- tetragonal PbZr2GeO8 [No. 121]: r²SCAN E_f -2.53 eV/atom
- MnNi2Pt3 [Cmmm]: r²SCAN cell volume per atom 13.6 Å^3/atom
- orthorhombic KIn3C2 [No. 47]: r²SCAN cell volume per atom 23.0 Å^3/atom
- monoclinic LiTiTa3N5 [No. 12]: r²SCAN E_f -1.44 eV/atom
- HfZr2CTe [Pnma]: r²SCAN density 8.96 g/cm³, energy relative to the most stable decomposition products 183 meV atom⁻¹, cohesive energy 6.24 eV/atom, DOS at the Fermi level 0.27 per eV per atom
- hexagonal Sc2TaC2Br [No. 187]: r²SCAN G 93 GPa, Young's modulus E 228 GPa
- tetragonal ZnS2 [No. 113]: HSE E_f -0.50 eV/atom
- KO2 [Immm]: r²SCAN density 2.34 g/cm³, energy relative to the most stable decomposition products -63 meV atom⁻¹, cohesive energy 3.12 eV/atom [experimental value: KO2 (I4/mmm): density = 2.158 g/cm³ (293 K)]